DFT results

We ran r2SCAN meta-GGA on Ag₁₂ZnAl₃ (P4/mmm) and found that its Im ε_inter at ħω = 0.5 eV is 87, its Im ε_inter at ħω = 0.75 eV is 29, its Im ε_inter at ħω = 1 eV is 10, its Im ε_inter at ħω = 1.25 eV is 5.7, its Im ε_inter at ħω = 1.5 eV is 5.1 and its Im ε_inter at ħω = 2 eV is 9.4.
We ran r2SCAN meta-GGA on Ca₂Pd₃AuGa₄ (P4̄m2) and found that its Im ε_inter at ħω = 0.5 eV is 106, its Im ε_inter at ħω = 0.75 eV is 64, its Im ε_inter at ħω = 1 eV is 33, its Im ε_inter at ħω = 1.25 eV is 22, its Im ε_inter at ħω = 1.5 eV is 17 and its Im ε_inter at ħω = 2 eV is 9.7.
We ran r2SCAN meta-GGA on LaIrSn₃ (I4mm) and found that its Im ε_inter at ħω = 3 eV is 16 and its Im ε_inter at ħω = 5 eV is 8.5.
We ran r2SCAN meta-GGA on Ba₅AgIn₄ (P4/mmm) and found that its Im ε_inter at ħω = 3 eV is 4.7 and its Im ε_inter at ħω = 5 eV is 3.6.
We ran r2SCAN meta-GGA on Sr₂Ni₃ (Cmce) and found that its Im ε_inter at ħω = 3 eV is 10 and its Im ε_inter at ħω = 5 eV is 4.5.
We ran r2SCAN meta-GGA on Sc₆Pd₅Ge (P2/m) and found that its Im ε_inter at ħω = 0.5 eV is 96, its Im ε_inter at ħω = 0.75 eV is 41, its Im ε_inter at ħω = 1 eV is 21, its Im ε_inter at ħω = 1.25 eV is 11, its Im ε_inter at ħω = 1.5 eV is 9.2 and its Im ε_inter at ħω = 2 eV is 6.7.
When TaVB4 (Immm) is calculated with r2SCAN meta-GGA, the Im ε_inter at ħω = 0.5 eV is 109, the Im ε_inter at ħω = 0.75 eV is 85, the Im ε_inter at ħω = 1 eV is 66, the Im ε_inter at ħω = 1.25 eV is 48, the Im ε_inter at ħω = 1.5 eV is 36 and the Im ε_inter at ħω = 2 eV is 17.
When Ca₃Cu₇Ga₂ (R3̄m) is calculated with r2SCAN meta-GGA, the Im ε_inter at ħω = 0.5 eV is 167, the Im ε_inter at ħω = 0.75 eV is 77, the Im ε_inter at ħω = 1 eV is 39, the Im ε_inter at ħω = 1.25 eV is 25, the Im ε_inter at ħω = 1.5 eV is 18 and the Im ε_inter at ħω = 2 eV is 12.
When CaRh₂B₂ (I4/mmm) is calculated with r2SCAN meta-GGA, the Im ε_inter at ħω = 0.5 eV is 70, the Im ε_inter at ħω = 0.75 eV is 41, the Im ε_inter at ħω = 1 eV is 27, the Im ε_inter at ħω = 1.25 eV is 24, the Im ε_inter at ħω = 1.5 eV is 16 and the Im ε_inter at ħω = 2 eV is 13.
We ran r2SCAN meta-GGA on rock-salt HgSe (Fm-3m) and found that its Im ε_inter at ħω = 0.5 eV is 1.6, its Im ε_inter at ħω = 0.75 eV is 0.33, its Im ε_inter at ħω = 1 eV is 0.46, its Im ε_inter at ħω = 1.25 eV is 2.4, its Im ε_inter at ħω = 1.5 eV is 2.7 and its Im ε_inter at ħω = 2 eV is 7.3.
When BaCaAg₂Zn₂ (P3̄m1) is calculated with r2SCAN meta-GGA, the Im ε_inter at ħω = 3 eV is 3.6 and the Im ε_inter at ħω = 5 eV is 3.0.
We ran r2SCAN meta-GGA on NbNiGa (P6̄m2) and found that its Im ε_inter at ħω = 0.5 eV is 50, its Im ε_inter at ħω = 0.75 eV is 53, its Im ε_inter at ħω = 1 eV is 40, its Im ε_inter at ħω = 1.25 eV is 31, its Im ε_inter at ħω = 1.5 eV is 26 and its Im ε_inter at ħω = 2 eV is 27.
When SrMnGaP (P4/nmm) is calculated with r²SCAN+rVV10, the Im ε_inter at ħω = 0.5 eV is 25, the Im ε_inter at ħω = 0.75 eV is 15, the Im ε_inter at ħω = 1 eV is 11, the Im ε_inter at ħω = 1.25 eV is 10, the Im ε_inter at ħω = 1.5 eV is 9.8 and the Im ε_inter at ħω = 2 eV is 5.8.
When ZrMn₂Ga₅ (I4/mmm) is calculated with r2SCAN meta-GGA, the Im ε_inter at ħω = 3 eV is 19 and the Im ε_inter at ħω = 5 eV is 12.
We ran r2SCAN meta-GGA on ordered Ba₀.₂₅Sr₀.₇₅Pd₂ (R3m) and found that its Im ε_inter at ħω = 3 eV is 10 and its Im ε_inter at ħω = 5 eV is 6.1.
We ran r2SCAN meta-GGA on NiAsTe (P21/c) and found that its Im ε_inter at ħω = 0.5 eV is 43, its Im ε_inter at ħω = 0.75 eV is 25, its Im ε_inter at ħω = 1 eV is 25, its Im ε_inter at ħω = 1.25 eV is 24, its Im ε_inter at ħω = 1.5 eV is 24 and its Im ε_inter at ħω = 2 eV is 26.